First-principles data

| crystal | symmetry | theory | heat of formation [eV per atom] |
|---|---|---|---|
| tetragonal FePt4Zn | P4/mmm, #123 | DFT (PBEsol) | -0.29 |